Calculated properties

Formula & Symmetry & System & Theory & Work function Φ [eV] \\
\hline
tetragonal Nb$_5$Te$_4$ (001) & I4/m & t$_{film}$ = 3.6 Å & DFT (PBE) & 4.00 \\
hexagonal LuSi$_2$ (lutetium disilicide) & P6/mmm & (11-20) slab, t$_{film}$ = 6.1 Å & DFT (PBEsol) & 4.15 \\
trigonal Cu$_2$ZrP$_2$ (0001) & P-3m1 & t$_{film}$ = 12.2 Å & vdW-DF-C09 & 4.71 \\
rhombohedral AlCu (11-20) & R-3m & t$_{film}$ = 4.1 Å & DFT-LDA & 4.66 \\
hexagonal ordered Hf$_{0.5}$Zr$_{0.5}$ (11-20) & P-6m2 & t$_{film}$ = 6.3 Å & AM05 & 2.51 \\
trigonal ordered Sn$_{1.5}$Ge$_{0.5}$C (11-20) & P3m1 & t$_{film}$ = 5.7 Å & DFT (PBEsol) & 4.30 \\
tetragonal RuAl$_2$ (100) & I4/mmm & t$_{film}$ = 4.7 Å & hybrid DFT (HSE06) & 4.32 \\
tetragonal Hf$_4$N$_3$ (100) & I4/mmm & t$_{film}$ = 4.5 Å & DFT (PBE) & 2.71 \\
tetragonal PtHgPb$_4$ (100) & I422 & t$_{film}$ = 11.3 Å & revPBE & 3.67 \\
orthorhombic WNbO$_4$ (010) & Cmmm & t$_{film}$ = 7.0 Å & DFT (r2SCAN) & 5.24 \\
tetragonal LaRu$_2$P$_2$ (101) & I4/mmm & t$_{film}$ = 3.8 Å & r2SCAN+rVV10 & 4.45 \\
monoclinic Au$_4$Ag (001) & C2/m & t$_{film}$ = 18.4 Å & PBE+D3 & 4.93 \\